β-silicon carbide, v(C)-B(C) associate, global-minimum configuration found for each charge state by HSE06 (remark: not checked against measurements) -> lowest eigenvalue of the elastic dipole tensor in charge state 0 (positive for lattice expansion) -1.3 eV, second-largest principal component of the elastic dipole tensor for charge state 0 (positive if the defect expands the lattice) 0.9 eV, highest principal component of the elastic dipole tensor, P_max (charge state 0, positive for expansion of the host) 13.9 eV
monoclinic HfO2 (P21/c), Pd on Hf's site, in its lowest form at each charge by DD-r2SCAN (remark: the supercell may bias an open shell's anisotropy; not checked against measurements) -> lowest diagonal component of the elastic dipole tensor in its principal axes, for charge state -1 and a Fermi level at the valence band edge (positive if it swells the crystal) -1.9 eV, middle of the three eigenvalues of the elastic dipole P, charge state q = -1, Fermi level pinned at the VBM, P > 0 for expansion 4.8 eV, elastic dipole tensor, max. principal value (q = -1, EF at VBM, > 0 for expansion) 8.1 eV
beta-gallium oxide, P(O), global-minimum configuration found for each charge state by DD-r2SCAN (remark: not checked against measurements) -> lowest diagonal component of the elastic dipole tensor in its principal axes, for charge state +1 and a Fermi level at the valence band edge (positive if it swells the crystal) 8.8 eV, middle of the three eigenvalues of the elastic dipole P, charge state q = +1, Fermi level pinned at the VBM, P > 0 for expansion 22.8 eV, elastic dipole tensor, max. principal value (q = +1, EF at VBM, > 0 for expansion) 23.3 eV
theta-alumina (No. 12), Hᵢ-F(O) associate, global-minimum configuration found for each charge state by DD-r2SCAN (remark: the pair may not be bound; not checked against measurements) -> lowest diagonal component of the elastic dipole tensor in its principal axes, for charge state +2 and a Fermi level at the valence band edge (positive if it swells the crystal) 0.0 eV, middle of the three eigenvalues of the elastic dipole P, charge state q = +2, Fermi level pinned at the VBM, P > 0 for expansion 8.7 eV, elastic dipole tensor, max. principal value (q = +2, EF at VBM, > 0 for expansion) 9.3 eV
monoclinic ZrO2 (P21/c), interstitial Zr, in its lowest form at each charge by DD-r2SCAN (remark: a doubtful state; not checked against measurements) -> lowest diagonal component of the elastic dipole tensor in its principal axes, for charge state +4 and a Fermi level at the valence band edge (positive if it swells the crystal) 13.3 eV, middle of the three eigenvalues of the elastic dipole P, charge state q = +4, Fermi level pinned at the VBM, P > 0 for expansion 28.3 eV, elastic dipole tensor, max. principal value (q = +4, EF at VBM, > 0 for expansion) 33.3 eV
IGZO (No. 10), Beᵢ, ordered-cation model, at the energy minimum of the migration pathway by PBEsol (remark: a rival form or path lies close; not checked against measurements) -> lowest diagonal component of the elastic dipole tensor in its principal axes, for charge state +2 and a Fermi level at the valence band edge (positive if it swells the crystal) -1.8 eV, middle of the three eigenvalues of the elastic dipole P, charge state q = +2, Fermi level pinned at the VBM, P > 0 for expansion 4.0 eV, elastic dipole tensor, max. principal value (q = +2, EF at VBM, > 0 for expansion) 23.0 eV
L12 Al3Sc (Pm-3m), Hf on Al's site by PBEsol (remark: not checked against measurements) -> algebraically smallest eigenvalue of Pij, the elastic dipole tensor (positive if the crystal expands) 5.6 eV, intermediate eigenvalue of the elastic dipole tensor (positive for lattice expansion) 5.6 eV, largest eigenvalue of the defect force-dipole tensor (positive when the defect expands the lattice) 8.3 eV
rhodium, v(Rh)-Re(Rh) associate, in the lowest-lying minimum on its diffusion path by PBEsol (remark: a rival form or path lies close; this method missed its lab check) -> algebraically smallest eigenvalue of Pij, the elastic dipole tensor (positive if the crystal expands) -7.3 eV, intermediate eigenvalue of the elastic dipole tensor (positive for lattice expansion) -7.3 eV, largest eigenvalue of the defect force-dipole tensor (positive when the defect expands the lattice) -7.2 eV
gallium nitride, Nᵢ-B(Ga) associate, global-minimum configuration found for each charge state by r2SCAN (remark: not checked against measurements) -> lowest diagonal component of the elastic dipole tensor in its principal axes, for charge state +1 and a Fermi level at the valence band edge (positive if it swells the crystal) -6.4 eV, middle of the three eigenvalues of the elastic dipole P, charge state q = +1, Fermi level pinned at the VBM, P > 0 for expansion -3.5 eV, elastic dipole tensor, max. principal value (q = +1, EF at VBM, > 0 for expansion) 10.1 eV
diamond cubic Si (Fd-3m), Y on Si's site, in its lowest form at each charge by DD-r2SCAN -> lowest eigenvalue of the elastic dipole tensor in charge state 0 (positive for lattice expansion) 5.2 eV, second-largest principal component of the elastic dipole tensor for charge state 0 (positive if the defect expands the lattice) 6.3 eV, highest principal component of the elastic dipole tensor, P_max (charge state 0, positive for expansion of the host) 10.8 eV
zinc-blende ZnS (F-43m), vacancy of S, in its lowest form at each charge by HSE06 (remark: not checked against measurements) -> lowest diagonal component of the elastic dipole tensor in its principal axes, for charge state -1 and a Fermi level at the valence band edge (positive if it swells the crystal) -12.4 eV, middle of the three eigenvalues of the elastic dipole P, charge state q = -1, Fermi level pinned at the VBM, P > 0 for expansion -12.4 eV, elastic dipole tensor, max. principal value (q = -1, EF at VBM, > 0 for expansion) -7.5 eV
hafnium silicate (No. 141), Si(Hf), global-minimum configuration found for each charge state by DD-r2SCAN (remark: the supercell may bias an open shell's anisotropy; not checked against measurements) -> lowest diagonal component of the elastic dipole tensor in its principal axes, for charge state -1 and a Fermi level at the valence band edge (positive if it swells the crystal) -0.5 eV, middle of the three eigenvalues of the elastic dipole P, charge state q = -1, Fermi level pinned at the VBM, P > 0 for expansion 4.5 eV, elastic dipole tensor, max. principal value (q = -1, EF at VBM, > 0 for expansion) 8.9 eV
C54-titanium disilicide, Ir(Ti) by PBEsol (remark: not checked against measurements) -> algebraically smallest eigenvalue of Pij, the elastic dipole tensor (positive if the crystal expands) -5.7 eV, intermediate eigenvalue of the elastic dipole tensor (positive for lattice expansion) -4.7 eV, largest eigenvalue of the defect force-dipole tensor (positive when the defect expands the lattice) -3.1 eV
beta-Si3N4 (P63/m), Si on N's site next to a vacancy of N, in its lowest form at each charge by DD-r2SCAN (remark: not checked against measurements) -> lowest eigenvalue of the elastic dipole tensor in charge state 0 (positive for lattice expansion) -2.7 eV, second-largest principal component of the elastic dipole tensor for charge state 0 (positive if the defect expands the lattice) 23.1 eV, highest principal component of the elastic dipole tensor, P_max (charge state 0, positive for expansion of the host) 39.0 eV
α-titanium, v(Ti), in the lowest-lying minimum on its diffusion path by r2SCAN (remark: the same calculation in PBEsol missed its lab check) -> algebraically smallest eigenvalue of Pij, the elastic dipole tensor (positive if the crystal expands) -6.9 eV, intermediate eigenvalue of the elastic dipole tensor (positive for lattice expansion) -3.8 eV, largest eigenvalue of the defect force-dipole tensor (positive when the defect expands the lattice) -3.8 eV
α-quartz silica (No. 154), Hᵢ-B(Si) associate, global-minimum configuration found for each charge state by HSE06 (remark: not checked against measurements) -> lowest eigenvalue of the elastic dipole tensor in charge state 0 (positive for lattice expansion) -3.3 eV, second-largest principal component of the elastic dipole tensor for charge state 0 (positive if the defect expands the lattice) -3.2 eV, highest principal component of the elastic dipole tensor, P_max (charge state 0, positive for expansion of the host) 3.4 eV
cubic calcium fluoride, Asᵢ, in the lowest-lying minimum on its diffusion path by PBEsol (remark: a rival form or path lies close; not checked against measurements) -> lowest diagonal component of the elastic dipole tensor in its principal axes, for charge state -1 and a Fermi level at the valence band edge (positive if it swells the crystal) 14.3 eV, middle of the three eigenvalues of the elastic dipole P, charge state q = -1, Fermi level pinned at the VBM, P > 0 for expansion 15.6 eV, elastic dipole tensor, max. principal value (q = -1, EF at VBM, > 0 for expansion) 30.3 eV
CuAu-I ordered In₀.₅Ga₀.₅As (No. 115), Si(Ga), ordered alloy, ground-state structure in each charge state by HSE06 (remark: not checked against measurements) -> lowest diagonal component of the elastic dipole tensor in its principal axes, for charge state +1 and a Fermi level at the valence band edge (positive if it swells the crystal) -2.5 eV, middle of the three eigenvalues of the elastic dipole P, charge state q = +1, Fermi level pinned at the VBM, P > 0 for expansion -0.4 eV, elastic dipole tensor, max. principal value (q = +1, EF at VBM, > 0 for expansion) -0.4 eV
cubic boron arsenide (No. 216), v(B)-v(As) associate, global-minimum configuration found for each charge state by DD-r2SCAN (remark: not checked against measurements) -> lowest eigenvalue of the elastic dipole tensor in charge state 0 (positive for lattice expansion) -6.2 eV, second-largest principal component of the elastic dipole tensor for charge state 0 (positive if the defect expands the lattice) -5.6 eV, highest principal component of the elastic dipole tensor, P_max (charge state 0, positive for expansion of the host) 1.5 eV
gallium arsenide, Cl(As), global-minimum configuration found for each charge state by HSE06 -> lowest eigenvalue of the elastic dipole tensor in charge state 0 (positive for lattice expansion) -8.3 eV, second-largest principal component of the elastic dipole tensor for charge state 0 (positive if the defect expands the lattice) 2.9 eV, highest principal component of the elastic dipole tensor, P_max (charge state 0, positive for expansion of the host) 8.2 eV
aluminum nitride, Ti(Al)-Li(Al) associate, global-minimum configuration found for each charge state by DD-r2SCAN (remark: not checked against measurements) -> lowest diagonal component of the elastic dipole tensor in its principal axes, for charge state -2 and a Fermi level at the valence band edge (positive if it swells the crystal) -7.8 eV, middle of the three eigenvalues of the elastic dipole P, charge state q = -2, Fermi level pinned at the VBM, P > 0 for expansion 22.6 eV, elastic dipole tensor, max. principal value (q = -2, EF at VBM, > 0 for expansion) 22.8 eV
c-indium oxide, Rh(In), global-minimum configuration found for each charge state by HSE06 (remark: the supercell may bias an open shell's anisotropy; not checked against measurements) -> lowest diagonal component of the elastic dipole tensor in its principal axes, for charge state +2 and a Fermi level at the valence band edge (positive if it swells the crystal) -7.0 eV, middle of the three eigenvalues of the elastic dipole P, charge state q = +2, Fermi level pinned at the VBM, P > 0 for expansion -4.1 eV, elastic dipole tensor, max. principal value (q = +2, EF at VBM, > 0 for expansion) -1.4 eV
ordered Hf₀.₅Zr₀.₅O₂ (No. 7), F(O)-Al(Hf) associate, ordered alloy, ground-state structure in each charge state by r2SCAN (remark: not checked against measurements) -> lowest eigenvalue of the elastic dipole tensor in charge state 0 (positive for lattice expansion) -6.5 eV, second-largest principal component of the elastic dipole tensor for charge state 0 (positive if the defect expands the lattice) -3.5 eV, highest principal component of the elastic dipole tensor, P_max (charge state 0, positive for expansion of the host) 2.8 eV
zinc blende Si₀.₅Ge₀.₅, Sbᵢ, chemically ordered alloy, most stable configuration on the diffusion path by r2SCAN (remark: a rival form or path lies close; not checked against measurements) -> lowest diagonal component of the elastic dipole tensor in its principal axes, for charge state -1 and a Fermi level at the valence band edge (positive if it swells the crystal) 5.5 eV, middle of the three eigenvalues of the elastic dipole P, charge state q = -1, Fermi level pinned at the VBM, P > 0 for expansion 6.5 eV, elastic dipole tensor, max. principal value (q = -1, EF at VBM, > 0 for expansion) 30.7 eV
rutile GeO2 (P42/mnm), As on Ge's site next to a vacancy of O, in its lowest form at each charge by r2SCAN (remark: the pair may not be bound; not checked against measurements) -> lowest diagonal component of the elastic dipole tensor in its principal axes, for charge state +3 and a Fermi level at the valence band edge (positive if it swells the crystal) 3.2 eV, middle of the three eigenvalues of the elastic dipole P, charge state q = +3, Fermi level pinned at the VBM, P > 0 for expansion 6.7 eV, elastic dipole tensor, max. principal value (q = +3, EF at VBM, > 0 for expansion) 12.6 eV
alpha-cobalt, Cu(Co) by RPBE (remark: this method missed its lab check) -> algebraically smallest eigenvalue of Pij, the elastic dipole tensor (positive if the crystal expands) 1.3 eV, intermediate eigenvalue of the elastic dipole tensor (positive for lattice expansion) 1.3 eV, largest eigenvalue of the defect force-dipole tensor (positive when the defect expands the lattice) 1.5 eV
diamond (carbon), In(C), global-minimum configuration found for each charge state by r2SCAN -> lowest diagonal component of the elastic dipole tensor in its principal axes, for charge state +1 and a Fermi level at the valence band edge (positive if it swells the crystal) 41.7 eV, middle of the three eigenvalues of the elastic dipole P, charge state q = +1, Fermi level pinned at the VBM, P > 0 for expansion 42.1 eV, elastic dipole tensor, max. principal value (q = +1, EF at VBM, > 0 for expansion) 53.1 eV
theta-CuAl2 (I4/mcm), S on Al's site by RPBE (remark: not checked against measurements) -> algebraically smallest eigenvalue of Pij, the elastic dipole tensor (positive if the crystal expands) -1.8 eV, intermediate eigenvalue of the elastic dipole tensor (positive for lattice expansion) -0.6 eV, largest eigenvalue of the defect force-dipole tensor (positive when the defect expands the lattice) 3.8 eV
fcc Ir (Fm-3m), Ti on Ir's site next to a vacancy of Ir, in the lowest form on its migration path by RPBE (remark: a rival form or path lies close; the same calculation in PBEsol missed its lab check) -> algebraically smallest eigenvalue of Pij, the elastic dipole tensor (positive if the crystal expands) -11.4 eV, intermediate eigenvalue of the elastic dipole tensor (positive for lattice expansion) -9.4 eV, largest eigenvalue of the defect force-dipole tensor (positive when the defect expands the lattice) -8.4 eV
C-type yttrium oxide, v(Y)-Ge(Y) associate, in the lowest-lying minimum on its diffusion path by HSE06 (remark: a rival form or path lies close; not checked against measurements) -> lowest diagonal component of the elastic dipole tensor in its principal axes, for charge state -2 and a Fermi level at the valence band edge (positive if it swells the crystal) -6.9 eV, middle of the three eigenvalues of the elastic dipole P, charge state q = -2, Fermi level pinned at the VBM, P > 0 for expansion -3.0 eV, elastic dipole tensor, max. principal value (q = -2, EF at VBM, > 0 for expansion) 0.4 eV
zinc-blende InP (F-43m), B on In's site next to interstitial H, in its lowest form at each charge by HSE06 -> lowest diagonal component of the elastic dipole tensor in its principal axes, for charge state +1 and a Fermi level at the valence band edge (positive if it swells the crystal) -10.5 eV, middle of the three eigenvalues of the elastic dipole P, charge state q = +1, Fermi level pinned at the VBM, P > 0 for expansion -10.5 eV, elastic dipole tensor, max. principal value (q = +1, EF at VBM, > 0 for expansion) 0.3 eV
wurtzite ZnO (P63mc), C on O's site next to a vacancy of O, in the lowest form on its migration path by HSE06 (remark: a rival form or path lies close; not checked against measurements) -> lowest eigenvalue of the elastic dipole tensor in charge state 0 (positive for lattice expansion) -1.5 eV, second-largest principal component of the elastic dipole tensor for charge state 0 (positive if the defect expands the lattice) 9.5 eV, highest principal component of the elastic dipole tensor, P_max (charge state 0, positive for expansion of the host) 11.1 eV